When YLa<sub>2</sub>Ag [I-4m2] (constrained to the MgLa<sub>2</sub>Y lattice) is calculated with r²SCAN, the mean magnitude of the group velocity on the Fermi surface is 2.367 10⁵ m/s, the direction-averaged Drude plasma frequency is 3.086 eV, the in-plane Drude plasma frequency is 2.970 eV, the Drude plasma energy ħω_p along the c axis is 3.308 eV, the (ρλ)_avg over directions is 14.14 10⁻¹⁶ Ω m² and the in-plane ρ<sub>0</sub> × λ (⊥ c) is 15.02 10⁻¹⁶ Ω m².